Q: What does PBEsol give for an isolated W adatom on Cu(111) under 3% biaxial compressive strain (remark: not checked against measurements)?
A: The hopping barrier along the easiest diffusion direction is 0.043 eV.

Task: estimate the r2SCAN+rVV10//rev-vdW-DF2 result for Ni(CO)4* → Ni(CO)3* + CO* on the (111) face of NiSi, Ni/Si-terminated, with 3.5 CH3 nm⁻² preadsorbed (supercell area of 1.16 nm²) (remark: the same calculation in rev-vdW-DF2 missed its lab check on clean surfaces' barriers; the layer rearranges into a higher form than its reference, and a lower one may exist; it binds differently on the clean surface; the clean surface's value is doubtful).
Answer: ΔE_TS relative to the clean surface (gas-phase reference for both) 1.20 eV